DFT results

## tetragonal Sn₄GaMg₃Sr₂ (P4̄m2)
r2SCAN results
plasma frequency ωp: 4.34 eV
rms electron group velocity at EF: 10.0 ×10⁵ m/s
ρ·λ: 29.4 ×10⁻¹⁶ Ω m²
lowest plasma frequency ωp: 0.59 eV
ωp,max: 5.30 eV
ρ × λ (best axis): 19.8 ×10⁻¹⁶ Ω m²

## rhombohedral GaPt₈Sr₃ (R3m)
r2SCAN results
plasma frequency ωp: 3.59 eV
rms electron group velocity at EF: 5.22 ×10⁵ m/s
ρ·λ: 21.0 ×10⁻¹⁶ Ω m²
lowest plasma frequency ωp: 3.37 eV
ωp,max: 3.69 eV
ρ × λ (best axis): 19.4 ×10⁻¹⁶ Ω m²

## monoclinic Pd₂Sr₆N (P2₁/c)
r2SCAN results
plasma frequency ωp: 1.81 eV
rms electron group velocity at EF: 2.94 ×10⁵ m/s
ρ·λ: 47.6 ×10⁻¹⁶ Ω m²
lowest plasma frequency ωp: 1.63 eV
ωp,max: 2.11 eV
ρ × λ (best axis): 37.9 ×10⁻¹⁶ Ω m²

## cubic ZnAgMgLa (F4̄3m)
r2SCAN results
plasma frequency ωp: 3.68 eV
rms electron group velocity at EF: 5.01 ×10⁵ m/s
ρ·λ: 19.2 ×10⁻¹⁶ Ω m²